Simulation summary

trigonal Ti6GaSn2 (space group P31m), neutral Sn self-interstitial (Sn(i)), 27-atom cell by SCAN+rVV10 → density of states within about 0.4 eV of the Fermi energy 0.874 states/eV per atom
Co2WSi2 (space group I4/mmm), Nb substituting for W, 1 in 5 by HSE (remark: doubtful: the average over energy may be far from the value at the Fermi level itself, and can even change the other way) → density of states within about 0.4 eV of the Fermi energy 0.289 states/eV per atom
tetragonal TaRhNiZn (space group I-4m2) by HSE (remark: doubtful: the average over energy may be far from the value at the Fermi level itself, and can even change the other way) → density of states within about 0.4 eV of the Fermi energy 0.285 states/eV per atom
tetragonal La2YPt2 (space group P4/mbm) by GGA-PBEsol → density of states within about 0.4 eV of the Fermi energy 0.932 states/eV per atom
monoclinic HfTi4C5 (space group C2/m), neutral Ti vacancy (V(Ti)) (site 2 of 2), 30-atom cell by rev-vdW-DF2 → density of states within about 0.4 eV of the Fermi energy 0.277 states/eV per atom
hexagonal V4AuC3 (space group P63/mmc) by r2SCAN+SOC → density of states within about 0.4 eV of the Fermi energy 0.564 states/eV per atom
cubic ZrFe4Au (space group F-43m), Al replacing Fe (Al(Fe)), 1 in 16 by GGA-PBEsol → density of states within about 0.4 eV of the Fermi energy 0.891 states/eV per atom, spin polarization near the Fermi level -31.82 %, M_tot per cell 26.79 μ_B, maximum spin magnetic moment on a single atom 1.983 μ_B
tetragonal Ti3MoWRh (space group I4/mmm) by WC → density of states within about 0.4 eV of the Fermi energy 1.010 states/eV per atom
cubic Y4AsSe3 (space group Pm-3m), neutral Y self-interstitial (Y(i)), 32-atom cell by AM05 → density of states within about 0.4 eV of the Fermi energy 0.469 states/eV per atom
Sc4InC2S (space group P-6m2), neutral S-on-In antisite, 32-atom cell by r2SCAN+rVV10 → density of states within about 0.4 eV of the Fermi energy 0.239 states/eV per atom
hexagonal YPd3Al2 (space group P63/mmc), Zn replacing Pd (Zn(Pd)) (4-fold site), 1 in 24 by r²SCAN → density of states within about 0.4 eV of the Fermi energy 0.403 states/eV per atom
hexagonal Ba5Al6 (space group P-6m2), neutral Ba self-interstitial (Ba(i)), 33-atom cell by r²SCAN → density of states within about 0.4 eV of the Fermi energy 0.557 states/eV per atom
MoSn3S4Te4 (space group Cm), neutral Mo-on-Te antisite (3-fold site), 24-atom cell by HISS → density of states within about 0.4 eV of the Fermi energy 0.245 states/eV per atom
cubic AgIn2 (space group Fm-3m), neutral In vacancy (V(In)), 24-atom cell by MS-PBEl → density of states within about 0.4 eV of the Fermi energy 0.362 states/eV per atom
tetragonal Co3ZnGa2 (space group P4/mmm), Al replacing Co (Al(Co)) (next to 8 Ga), 1 in 12 by SOGGA (remark: doubtful: the average over energy may be far from the value at the Fermi level itself, and can even change the other way) → density of states within about 0.4 eV of the Fermi energy 0.602 states/eV per atom
trigonal Co4Ag5Cu3 (space group P3m1), Fe replacing Cu (Fe(Cu)) (site 3 of 3), 11.1% Fe by r²SCAN → density of states within about 0.4 eV of the Fermi energy 0.542 states/eV per atom, spin polarization near the Fermi level -51.12 %, M_tot per cell 25.59 μ_B, maximum spin magnetic moment on a single atom 3.108 μ_B
Hf4ZrCN4 (space group I4mm) by HSE (remark: doubtful) → density of states within about 0.4 eV of the Fermi energy 0.220 states/eV per atom
tetragonal Fe2RhPd9 (space group P4/mmm), neutral Pd on the Rh site (Pd(Rh)), 48-atom cell by GGA-PBEsol → density of states within about 0.4 eV of the Fermi energy 1.170 states/eV per atom, spin polarization near the Fermi level -22.85 %, M_tot per cell 39.46 μ_B, maximum spin magnetic moment on a single atom 3.328 μ_B
monoclinic TiSn3S4Se4 (space group Pm), neutral S self-interstitial (S(i)), 24-atom cell by rVV10 → density of states within about 0.4 eV of the Fermi energy 0.287 states/eV per atom
rhombohedral SrLa3Rh8 (space group R3m), neutral Sr on the La site (Sr(La)) (next to 1 La, 12 Rh and 3 Sr), 36-atom cell by r2SCAN+SOC → density of states within about 0.4 eV of the Fermi energy 0.778 states/eV per atom
rhombohedral Ti4MnSe8 (space group R-3m), P replacing Se (P(Se)) (3-fold site), 1 in 16 by v2-sregTM → density of states within about 0.4 eV of the Fermi energy 0.459 states/eV per atom, spin polarization near the Fermi level -4.74 %, M_tot per cell 8.629 μ_B, maximum spin magnetic moment on a single atom 4.078 μ_B
orthorhombic TaRhNi2 (space group Amm2), neutral Ni vacancy (V(Ni)) (site 1 of 3), 32-atom cell by HSE12 → density of states within about 0.4 eV of the Fermi energy 0.225 states/eV per atom
TiRh3 (space group Pm-3m), Pb substituting for Ti, 1 in 8 by HSE → density of states within about 0.4 eV of the Fermi energy 0.562 states/eV per atom
NbWRuCo5 (space group Pmm2), neutral Co vacancy (site 2 of 5), 32-atom cell by WC → density of states within about 0.4 eV of the Fermi energy 1.004 states/eV per atom